DFT results

monoclinic FIrO2 (Cc), temp. 300 K / r2SCAN meta-GGA / phonon frequency below which 50% of the heat is carried 71 cm⁻¹ / phonon frequency below which 90% of the heat is carried 130 cm⁻¹
tetragonal F6PdTa (I4/mmm) / r2SCAN meta-GGA (remark: has imaginary modes; without LO-TO splitting) / top zone-centre optical mode 695 cm⁻¹
orthorhombic Ga2S4Sr (Cccm), temp. 600 K / r2SCAN meta-GGA / frequency ω at which the normalized cumulative κL of 100 nm grains reaches 50% 59 cm⁻¹ / frequency ω at which the normalized cumulative κL of 100 nm grains reaches 90% 169 cm⁻¹
hexagonal DyInMg (P-62m) / r2SCAN meta-GGA / TCR at 300 K 0.35 % per K / 77 K resistivity 7.1 μΩ cm / ρ_wire (8 nm, 300 K, best of three axes) 47 μΩ cm / current-weighted MFP at 300 K 23 nm / transport relaxation time τtr (Drude model, 300 K) 42 fs / electronic thermal conductivity κe at 300 K estimated using the Wiedemann-Franz law 20 W/mK